First-principles data

| Compound | Symmetry | Method | min. NN distance for Mg [Å] |
|---|---|---|---|
| Ba5Mg | C2/m | r2SCAN meta-GGA | 3.696 |